Crystal, Space group, System, Theory, Calculated band gap [eV], experiment
BaLa2ZnSe5, No. 140, -, HISS, 1.97, -
SnBiF5, No. 15, -, LC-ωPBE, 8.92, -
ZnSnP2, No. 115, under 4 GPa pressure, HSE06 hybrid DFT, 1.48, "ZnSnP2 (chalcopyrite, I-42d) at ambient pressure: band gap = 1.45 eV"
HfSnO4, Cmmm, -, WC, 2.11, -
SnSi3O8, No. 12, -, HSE06 hybrid DFT, 5.51, -
BN, F-43m, +1.6% biaxial strain in the (110) plane, DD-r2SCANH, 6.42, "unstrained BN (cubic, F-43m): band gap = 6.4 eV"
β-RuP4, No. 2, -, CAM-B3LYP, 4.80, "band gap = 0.64 eV (h, triclinic, powder, 400 to 550 K, thermal gap, twice the resistivity activation energy, resistivity vs temperature)"
Y2AuPd, No. 225, -, WC, 0.00, -
Cs2NaInBr5Cl, No. 107, -, r2SCAN+D3(BJ), 2.62, -
Lu2NSeF, No. 12, -, HSE12, 3.15, -
TaMo4, No. 87, (001) in-plane biaxial strain of +3.6%, HSE06 hybrid DFT, 0.00, -
CdTl4P4S, R3m, on the lattice of CdIn4P4S, PBE0, 0.66, -
orthorhombic CrB, -, under +2.25% shear between [001] and [010], HSE06 hybrid DFT, 0.00, "unstrained CrB (orthorhombic, Bf type, Cmcm): band gap = 0 eV (metallic, no gap)"
MnIrTe, No. 216, -, DFT-LDA, 0.00, -
LaTaO4, No. 12, at the lattice parameters of LuTaO4, revPBE0, 6.10, -
Al2CO, No. 166, -, HSE06 hybrid DFT, 1.76, -